When NaMnScTe₃ (Cmcm) is calculated with HSE06, the calculated energy band gap is 1.79 eV.